Ti₄CO₃ [Pm-3m]
functional: WC
remark: doubtful: it includes the strain energy of another functional's geometry
energy of mixing from TiC and TiO in the Fm-3m structure: -85.75 meV/atom